First-principles data

We ran r²SCAN on NiRhO(AsO4) (space group C2/c) and found that its volume is 11.8 Å³/atom.